First-principles data

compound  symmetry  method  formation energy from the elements [eV atom⁻¹]
NaAsF6  R-3, no. 148  PET-MAD-S 1.6 (machine-learned potential)  -2.56